| Compound | Symmetry | System | Functional | Remark | Result |
|---|---|---|---|---|---|
| HgMg₂Se₃ | Cc, No. 9 | - | QSGW with the vertex | - | fundamental gap from vertex-corrected quasiparticle self-consistent GW 2.89 eV; minimum direct band gap from QSGW with vertex corrections 2.89 eV |
| Ag₂TeSe₃ | Cc, No. 9 | (111) surface | r2SCAN+rVV10 | - | specific surface energy 0.48 J m-2 |
| Cu₄Ca₃ | Immm, No. 71 | - | r2SCAN | - | average volume per atom 21.8 Å³ per atom |
| Ga₂PdHf | Pnma, No. 62 | (112) surface | r2SCAN | - | vacuum work function 4.49 eV |
| GaZnAgTe₃ | C222₁, No. 20 | - | G0W0 with spin-orbit coupling | - | theoretical electronic band gap 1.35 eV |
| NaKGeO₃ | Pna2₁, No. 33 | - | derived from HSE06, and from the study of self-trapping (r2SCAN, with the carrier's self-interaction removed), with any spin-orbit correction | - | theoretical conduction band minimum relative to the small hole polaron level, with any spin-orbit correction to E_g 2.81 eV |
| MnTiAs | P6̄2m, No. 189 | - | r2SCAN+rVV10 | - | bulk modulus K 124 GPa |
| FeNiSb4 | P21/c | (11-1) surface | r2SCAN | - | vacuum work function 4.64 eV |
| Ca₂SiN₂ | P4₂/mbc, No. 135 | - | r2SCAN | - | mass density 3.01 g/cm3; ΔE vs. competing phases 58 meV atom⁻¹; cohesive energy 4.87 eV/atom; density of states at the Fermi energy 0.07 per eV per atom |
| orthorhombic CaTiO3 | Pnma | - | r2SCAN (on a learned potential's structures, which DFT didn't relax again where its forces were small, with any size correction from that potential's own relaxations) | here with no correction for the supercell's size | E_m(V_O) along the lowest-barrier path 0.39 eV |
| AlMn₃ | Fm3̄m, No. 225 | - | r2SCAN | - | bulk modulus K 91 GPa |
| GaBe₂CuTe₄ | I4̄, No. 82 | - | DD-r2SCANH with spin-orbit coupling | - | theoretical electronic band gap 1.45 eV |
| Co3Pb5Ge | C2/m | (110) surface | r2SCAN | - | specific surface energy 0.69 J m-2 |
| ZnMgGe | Pnma, No. 62 | (100) surface | r2SCAN | on (100), C next to Mg, H to Ge | dissociative chemisorption energy of CH₄ with fragments on neighbouring sites at the r²SCAN level 0.93 eV |
| alpha′-Ga₂S₃ | Cc, No. 9 | (110) surface | r2SCAN | may be polar | specific surface energy 0.53 J m-2 |
| GaNb₄GeC₂ | P6̄m2, No. 187 | - | r2SCAN | - | theoretical electronic band gap 0.00 eV |